Computed values

We ran EAM (force field) on CuW$_{2}$Ti$_{2}$ [Cm, no. 8] (remark: doubtful: it relaxed to a cell whose proportions differ from the given one's by over 8%) and found that its bulk modulus B$_{0}$ is 181 GPa.